Calculated properties

Formula; Symmetry; System; Method; Remark; Result
RbAu₃Sn₄; No. 123; -; PBEsol; -; "electron-phonon resistivity at 300 K along the direction of highest conductivity 18.12 micro-ohm cm; maximum-to-minimum directional resistivity ratio 3.52; resistivity due to phonon scattering at 77 K, calculated with Ziman's formula 5.31 micro-ohm cm; temperature coefficient of the phonon-limited resistivity at 300 K 0.341 % per K; Drude scattering time τ at 300 K 7.7 fs; ħω_p (PBEsol) 5.18 eV"
olivine-type Mn₂SiS₄; -; -; HSEsol; -; "site magnetic moment (max.) 4.40 μ_B; Js 0.00 T; energetic preference for ferromagnetism over the lowest-lying alternative ordering -48 meV per magnetic atom"
Y3AlO6; Cmc21; temperature: 300; HSE06; -; "HSE06 BTE lattice thermal conductivity κL in the best-conducting direction at 300 K 5.88 W/m-K; Tr(κL)/3 of the isotope-pure crystal at 300 K from the phonon Boltzmann equation with HSE06 4.56 W/m-K; four-phonon scattering rate normalized to the total rate for heat-carrying phonons at 300 K (BTE at the HSE06 level) 6.9 %; MFP below which phonons contribute 50% of κ_lat at 300 K (HSE06, BTE) 35.8 nm; phonon thermal conductivity along a at 300 K from the BTE with HSE06 force constants 4.58 W/m-K; lattice thermal conductivity along the b axis at 300 K from the Boltzmann transport equation with HSE06 3.22 W/m-K"
Fe₅CoGe₆; No. 10; -; r²SCAN; -; bulk modulus B0 123 GPa
Sn₂Sb₂Se₅; No. 62; (301) face; r²SCAN; may be polar; surface energy per unit area 0.2 J/m2
ZnBeGe₂N₄; No. 7; temperature: 300; r²SCAN; -; phonon thermal conductivity along the c axis at 300 K from r2SCAN Boltzmann transport calculations 45.23 W/m-K
SrGa₂Ge₂O₈; No. 14; -; r2SCAN with the gap of HSE06, with independent particles; -; "highest principal refractive index n_max (λ → ∞) 1.67; oscillator energy in the single-oscillator model of refractive index dispersion 11.3 eV"
petříčekite (CuSe₂); -; -; r²SCAN; -; bulk modulus B0 73 GPa